DFT results

| formula | symmetry | system | method | remark | result |
|---|---|---|---|---|---|
| hydroxylated α-cristobalite SiO₂(101) with 4.9 single silanols per nm² | - | reaction O-SiMe3* + MgCp2 → O-Mg(C5H5)* + Si(C5H5)Me3 (inhibitor's displacement; following O-H* + SiMe3(NMe2) → O-SiMe3* + HNMe2; the grafted Si is bonded to one O of the surface), 1.63 nm² cell | RPBE//r2SCAN+rVV10 | not checked against measurements | ΔE_ads before reaction (negative if bound) 0.59 eV; reaction energy with both reactants and products at infinite separation 0.47 eV; reaction energy ΔE, separated reactants → separated products, at the most favorable site found 0.32 eV; reaction energy ΔE, separated reactants → adsorbed products (before desorption) 0.74 eV; desorption energy E_des (gaseous product) -0.27 eV |
| IGZO | #10 | Nb substituting for Ga (NbGa), Ga and Zn ordered in rows, charge +2 | r2SCAN meta-GGA | - | mean Bader charge per atom for 4 Zn atoms lying 3.4 Å from the defect center 1.34 e; Bader atomic charge at a single In site (distance to defect centre: 3.7 Å) 1.95 e |
| m-hafnium oxide | - | F interstitial defect (Fᵢ), net spin 1 μB at charge 0 and 0 μB at charge -1, in a metastable form at charge 0 | HISS | such values missed their lab check | E(q = 0, R_eq of q = -1) − E(q = 0, R_eq of q = 0) 1.60 eV; Huang–Rhys factor S for relaxation in charge state 0 from the geometry of charge state -1 48; effective phonon energy at charge 0, 0/-1 configuration coordinate 29 meV; E(q = -1, R_eq of q = 0) − E(q = -1, R_eq of q = -1) 1.79 eV; Huang–Rhys factor S for relaxation in charge state -1 from the geometry of charge state 0 51; effective phonon energy at charge -1, 0/-1 configuration coordinate 31 meV |
| reaction Ru(PhEt)(chd)* → Ru(cyclo[C(CHCH3)CHCHCHCHCH])(chd)* + H* on Ru(0001) precovered with 3.8 NH per nm² | - | 1.59 nm² cell, PhEt: ethylbenzene, chd: 1,3-cyclohexadiene | optB88-vdW//rev-vdW-DF2 | the same calculation in rev-vdW-DF2 missed its lab check on clean surfaces' barriers | reaction barrier measured from the adsorbed reactant 0.50 eV; TS energy shift, covered minus clean surface, gas-referenced 0.73 eV |
| Cl-covered Si(110) | - | reaction H2(g) + Cl* → H* + HCl(g) (exchange with a surface group; the two bonds swap partners) at a surface Si atom, 1.25 nm² cell | r2SCAN+rVV10 | includes the strain of a crowded layer | new H-Si bond length in the product 1.48 angstrom |
| a free-standing (100) film of 6 cation layers cut from antipolar orthorhombic (Pbca) ZrO2 | - | indexed on a 10.1 × 5.3 × 5.1 Å cell, 2×1 cell, bare | one-shot HSE06 on r2SCAN+rVV10 orbitals and geometries | this method missed its lab check; the k-mesh can miss a band edge | ionisation energy from the bulk band edge (mean of both faces) 8.98 eV |
| β-Si₃N₄(0001) (NH₂: 6.0 nm⁻², NH: 6.0 nm⁻²) | - | band of the bend of NH bonded to two Si (mixed with the umbrella of CH3 bonded to Si; one mode per cell) at the reacting site after the step N-H* + SiMe3(NMe2) → N-SiMe2(NMe2)* + CH4, 1.5 nm² cell | GGA-PBEsol | not checked against measurements; the product may have lower forms | out-of-plane IR intensity per cell 77 km/mol |
| Ni3Al | Pm-3m | interstitial F, most stable site, F next to 1 Al and 3 Ni, F taken from F2 gas | RPBE on rescaled r2SCAN geometries | not checked against measurements; run without spin, though r2SCAN would give the crystal moments | solution energy without ZPE correction 1.07 eV; energy of dissolution (r2SCAN ZPVE included) 1.12 eV |